DFT results

Calculations on EuAl2Ge2 in #164 with DFT-r2SCAN yield an electron occupation of the 5d subshell per europium atom of 1.6, a DOS-weighted average of E − EF over occupied Eu 5d states of -3.43 eV, an electron occupation of the 4f subshell per europium atom of 6.9, a DOS-weighted average of E − EF over occupied Eu 4f states of -0.32 eV, an electron occupation of the 3p subshell per aluminum atom of 1.8 and a DOS-weighted average of E − EF over occupied Al 3p states of -4.60 eV.

Calculations on LuPdSn in P-62m with DFT-r2SCAN yield an electron occupation of the 5s subshell per tin atom of 1.3, a DOS-weighted average of E − EF over occupied Sn 5s states of -7.91 eV, an electron occupation of the 5p subshell per tin atom of 2.9 and a DOS-weighted average of E − EF over occupied Sn 5p states of -3.03 eV.

Calculations on double perovskite barium zinc tungstate with DFT-r2SCAN yield an electron occupation of the 5p subshell per barium atom of 5.9, a barycentre of the filled part of the Ba 5p band referenced to the valence band edge Ev of -10.26 eV, an electron occupation of the 3d subshell per zinc atom of 10, a barycentre of the filled part of the Zn 3d band referenced to the valence band edge Ev of -4.24 eV, an electron occupation of the 5d subshell per tungsten atom of 3.1 and a barycentre of the filled part of the W 5d band referenced to the valence band edge Ev of -3.94 eV.

With r²SCAN+rVV10, we obtain for C26H30N8O6S2 in #2 an electron occupation of the 2p subshell per carbon atom of 2.8, a barycentre of the filled part of the C 2p band referenced to the valence band edge Ev of -4.75 eV, an electron occupation of the 1s subshell per hydrogen atom of 0.6, a barycentre of the filled part of the H 1s band referenced to the valence band edge Ev of -6.60 eV, an electron occupation of the 2p subshell per oxygen atom of 4.9 and a barycentre of the filled part of the O 2p band referenced to the valence band edge Ev of -3.73 eV.

With DFT-r2SCAN, we obtain for HgHfGeO5 in #15 an electron occupation of the 4p subshell per germanium atom of 1.0, a barycentre of the filled part of the Ge 4p band referenced to the valence band edge Ev of -3.89 eV, an electron occupation of the 2p subshell per oxygen atom of 5.0 and a barycentre of the filled part of the O 2p band referenced to the valence band edge Ev of -2.24 eV.

Calculations on Sc4Rh2PdSn in #166 with DFT-r2SCAN yield an electron occupation of the 5s subshell per tin atom of 1.4, a DOS-weighted average of E − EF over occupied Sn 5s states of -8.17 eV, an electron occupation of the 5p subshell per tin atom of 3.3 and a DOS-weighted average of E − EF over occupied Sn 5p states of -3.07 eV.

Calculations on BaLa4Cu5O12 in P4/m with r²SCAN+U yield an electron occupation of the 3d subshell per copper atom of 9.2, a barycentre of the filled part of the Cu 3d band referenced to the valence band edge Ev of -3.77 eV, an electron occupation of the 2p subshell per oxygen atom of 5.0 and a barycentre of the filled part of the O 2p band referenced to the valence band edge Ev of -2.67 eV.

With DFT-r2SCAN, we obtain for LaPdGaN in #129 an electron occupation of the 4s subshell per gallium atom of 1.1, a DOS-weighted average of E − EF over occupied Ga 4s states of -6.53 eV, an electron occupation of the 4p subshell per gallium atom of 1.8, a DOS-weighted average of E − EF over occupied Ga 4p states of -3.19 eV, an electron occupation of the 2p subshell per nitrogen atom of 4.0 and a DOS-weighted average of E − EF over occupied N 2p states of -3.24 eV.

Calculations on Rb3LiPa2S6 in #12 with r²SCAN+rVV10 yield an electron occupation of the 4p subshell per rubidium atom of 6.0, a barycentre of the filled part of the Rb 4p band referenced to the valence band edge Ev of -12.15 eV, an electron occupation of the 6d subshell per protactinium atom of 2.4, an electron occupation of the 5f subshell per protactinium atom of 1.8, a barycentre of the filled part of the Pa 5f band referenced to the valence band edge Ev of -1.24 eV and an electron occupation of the 3p subshell per sulfur atom of 4.8.

With DFT-r2SCAN, we obtain for PbSb2O6-type calcium metaantimonate in #162 an electron occupation of the 5s subshell per antimony atom of 0.7, a barycentre of the filled part of the Sb 5s band referenced to the valence band edge Ev of -7.39 eV, an electron occupation of the 5p subshell per antimony atom of 1.1, a barycentre of the filled part of the Sb 5p band referenced to the valence band edge Ev of -4.00 eV, an electron occupation of the 2p subshell per oxygen atom of 5.1 and a barycentre of the filled part of the O 2p band referenced to the valence band edge Ev of -1.88 eV.

Calculations on NbCuGa in #11 with DFT-r2SCAN yield an electron occupation of the 4p subshell per gallium atom of 2.5 and a DOS-weighted average of E − EF over occupied Ga 4p states of -3.19 eV.

Calculations on C12H22Br2MgN10O6 in P-1 with r²SCAN+rVV10 yield an electron occupation of the 1s subshell per hydrogen atom of 0.5, a barycentre of the filled part of the H 1s band referenced to the valence band edge Ev of -6.44 eV, an electron occupation of the 4p subshell per bromine atom of 5.7 and a barycentre of the filled part of the Br 4p band referenced to the valence band edge Ev of -0.45 eV.

With DFT-r2SCAN, we obtain for SrNi2Sn in #166 an electron occupation of the 3d subshell per nickel atom of 9.0, a DOS-weighted average of E − EF over occupied Ni 3d states of -1.63 eV, an electron occupation of the 5s subshell per tin atom of 1.5, a DOS-weighted average of E − EF over occupied Sn 5s states of -8.19 eV, an electron occupation of the 5p subshell per tin atom of 3.5 and a DOS-weighted average of E − EF over occupied Sn 5p states of -3.08 eV.

With DFT-r2SCAN, we obtain for LiTaO3 in Pnma an electron occupation of the 5d subshell per tantalum atom of 2.3, a barycentre of the filled part of the Ta 5d band referenced to the valence band edge Ev of -4.03 eV, an electron occupation of the 2p subshell per oxygen atom of 5.0 and a barycentre of the filled part of the O 2p band referenced to the valence band edge Ev of -2.58 eV.

Calculations on KCu4(PO4)3 in #2 with r²SCAN+U yield an electron occupation of the 2p subshell per oxygen atom of 5.1 and a barycentre of the filled part of the O 2p band referenced to the valence band edge Ev of -3.13 eV.

With r²SCAN+U, we obtain for Ba2YCoO5 in #4 an electron occupation of the 5p subshell per barium atom of 5.9, a barycentre of the filled part of the Ba 5p band referenced to the valence band edge Ev of -10.56 eV, an electron occupation of the 4d subshell per yttrium atom of 1.3, a barycentre of the filled part of the Y 4d band referenced to the valence band edge Ev of -1.79 eV, an electron occupation of the 3d subshell per cobalt atom of 6.9 and a barycentre of the filled part of the Co 3d band referenced to the valence band edge Ev of -4.17 eV.

Calculations on Cu2MnGaSe4 in #82 with DFT-r2SCAN yield an electron occupation of the 3d subshell per copper atom of 9.7, a DOS-weighted average of E − EF over occupied Cu 3d states of -2.05 eV, an electron occupation of the 3d subshell per manganese atom of 5.3, a DOS-weighted average of E − EF over occupied Mn 3d states of -3.08 eV, an electron occupation of the 4s subshell per gallium atom of 1.1 and a DOS-weighted average of E − EF over occupied Ga 4s states of -7.72 eV.

Calculations on PtSi3P2 in #1 with DFT-r2SCAN yield an electron occupation of the 5d subshell per platinum atom of 8.8, a barycentre of the filled part of the Pt 5d band referenced to the valence band edge Ev of -4.54 eV, an electron occupation of the 3p subshell per silicon atom of 2.6, a barycentre of the filled part of the Si 3p band referenced to the valence band edge Ev of -4.26 eV, an electron occupation of the 3p subshell per phosphorus atom of 3.6 and a barycentre of the filled part of the P 3p band referenced to the valence band edge Ev of -4.30 eV.

With DFT-r2SCAN, we obtain for CsBS3O11 in P21/c an electron occupation of the 5p subshell per cesium atom of 6.0, a barycentre of the filled part of the Cs 5p band referenced to the valence band edge Ev of -4.52 eV, an electron occupation of the 2p subshell per boron atom of 1.1, a barycentre of the filled part of the B 2p band referenced to the valence band edge Ev of -7.52 eV, an electron occupation of the 3p subshell per sulfur atom of 1.4 and a barycentre of the filled part of the S 3p band referenced to the valence band edge Ev of -6.36 eV.

With DFT-r2SCAN, we obtain for Cr3Ga in Fm-3m an electron occupation of the 3d subshell per chromium atom of 5.0, a DOS-weighted average of E − EF over occupied Cr 3d states of -2.34 eV, an electron occupation of the 4s subshell per gallium atom of 1.2, a DOS-weighted average of E − EF over occupied Ga 4s states of -7.44 eV, an electron occupation of the 4p subshell per gallium atom of 2.6 and a DOS-weighted average of E − EF over occupied Ga 4p states of -3.45 eV.

Calculations on C15H15Cl5Cu5N3S3 in #8 with r²SCAN+rVV10 yield an electron occupation of the 2p subshell per carbon atom of 2.6, a barycentre of the filled part of the C 2p band referenced to the valence band edge Ev of -6.18 eV, an electron occupation of the 3p subshell per sulfur atom of 4.4, a barycentre of the filled part of the S 3p band referenced to the valence band edge Ev of -4.30 eV, an electron occupation of the 3p subshell per chlorine atom of 5.7 and a barycentre of the filled part of the Cl 3p band referenced to the valence band edge Ev of -3.04 eV.

Calculations on C6H5F3N2OS in #62 with r²SCAN+rVV10 yield an electron occupation of the 2p subshell per carbon atom of 2.3, a barycentre of the filled part of the C 2p band referenced to the valence band edge Ev of -6.27 eV, an electron occupation of the 1s subshell per hydrogen atom of 0.6, a barycentre of the filled part of the H 1s band referenced to the valence band edge Ev of -6.07 eV, an electron occupation of the 2p subshell per oxygen atom of 4.7 and a barycentre of the filled part of the O 2p band referenced to the valence band edge Ev of -3.57 eV.

With DFT-r2SCAN, we obtain for Ti2Al in #63 an electron occupation of the 3d subshell per titanium atom of 2.9, a DOS-weighted average of E − EF over occupied Ti 3d states of -1.22 eV, an electron occupation of the 3p subshell per aluminum atom of 2.5 and a DOS-weighted average of E − EF over occupied Al 3p states of -2.47 eV.

Calculations on C7H7N3O2S in #2 with r²SCAN+rVV10 yield an electron occupation of the 2p subshell per carbon atom of 2.6, a barycentre of the filled part of the C 2p band referenced to the valence band edge Ev of -5.16 eV, an electron occupation of the 1s subshell per hydrogen atom of 0.6, a barycentre of the filled part of the H 1s band referenced to the valence band edge Ev of -6.72 eV, an electron occupation of the 2p subshell per oxygen atom of 4.4 and a barycentre of the filled part of the O 2p band referenced to the valence band edge Ev of -3.82 eV.

With DFT-r2SCAN, we obtain for RhAu2Zn6 in #12 an electron occupation of the 4d subshell per rhodium atom of 8.9, a DOS-weighted average of E − EF over occupied Rh 4d states of -2.44 eV, an electron occupation of the 5d subshell per gold atom of 9.8, a DOS-weighted average of E − EF over occupied Au 5d states of -5.30 eV, an electron occupation of the 3d subshell per zinc atom of 10 and a DOS-weighted average of E − EF over occupied Zn 3d states of -7.75 eV.

Calculations on ScZr3Sb2 in #107 with DFT-r2SCAN yield an electron occupation of the 5p subshell per antimony atom of 3.7 and a DOS-weighted average of E − EF over occupied Sb 5p states of -3.52 eV.

Calculations on Ni6AlSn in P4/mmm with DFT-r2SCAN yield an electron occupation of the 3d subshell per nickel atom of 8.9, a DOS-weighted average of E − EF over occupied Ni 3d states of -1.93 eV, an electron occupation of the 3p subshell per aluminum atom of 2.4, a DOS-weighted average of E − EF over occupied Al 3p states of -4.28 eV, an electron occupation of the 5s subshell per tin atom of 1.5 and a DOS-weighted average of E − EF over occupied Sn 5s states of -8.46 eV.

With r²SCAN+U, we obtain for CsPu3O9 in #2 an electron occupation of the 2p subshell per oxygen atom of 4.4 and a barycentre of the filled part of the O 2p band referenced to the valence band edge Ev of -3.02 eV.

Calculations on Ti3InC2 MAX phase with DFT-r2SCAN yield an electron occupation of the 2p subshell per carbon atom of 3.4 and a DOS-weighted average of E − EF over occupied C 2p states of -3.35 eV.

Calculations on Y2IrGa in #11 with DFT-r2SCAN yield an electron occupation of the 4d subshell per yttrium atom of 2.0, a DOS-weighted average of E − EF over occupied Y 4d states of -2.08 eV, an electron occupation of the 5d subshell per iridium atom of 8.1, a DOS-weighted average of E − EF over occupied Ir 5d states of -2.52 eV, an electron occupation of the 4s subshell per gallium atom of 1.2 and a DOS-weighted average of E − EF over occupied Ga 4s states of -6.51 eV.

Calculations on K7AuH5 in #63 with r²SCAN+rVV10 yield an electron occupation of the 3p subshell per potassium atom of 6.0, a DOS-weighted average of E − EF over occupied K 3p states of -15.97 eV, an electron occupation of the 5d subshell per gold atom of 9.9, a DOS-weighted average of E − EF over occupied Au 5d states of -4.42 eV, an electron occupation of the 1s subshell per hydrogen atom of 1.6 and a DOS-weighted average of E − EF over occupied H 1s states of -3.41 eV.

Calculations on In4Sn3 in #11 with DFT-r2SCAN yield an electron occupation of the 5p subshell per tin atom of 2.4 and a DOS-weighted average of E − EF over occupied Sn 5p states of -2.97 eV.